Computed values

With r2SCAN, we obtain for the Ge dangling bond backed by Si_2Ge, with added F, in the interface region of SiO2 on a strain-relaxed Si0.5Ge0.5(001) substrate (1.4 Å into the Si0.5Ge0.5 from interface 1) (remark: one site in one model; the site was built around H, so may be tight; a lower structure may be missing; not checked against measurements) an EB for F relative to F_i 8.8 Å into Si0.5Ge0.5 (EF at Si0.5Ge0.5 VBM, EB > 0 bound) of 1.59 eV, a F trapping energy relative to the F interstitial 8.8 Å into Si0.5Ge0.5 (positive = bound), EF at the gap center of Si0.5Ge0.5 of 1.81 eV and an Eb (positive = bound) vs. F_i at 8.8 Å depth in Si0.5Ge0.5, EF = E_CBM of Si0.5Ge0.5 of 1.28 eV.